Calculated properties

FeCo3 (P4/mmm), (111) surface; r2SCAN; surface energy: 2.52 J/m2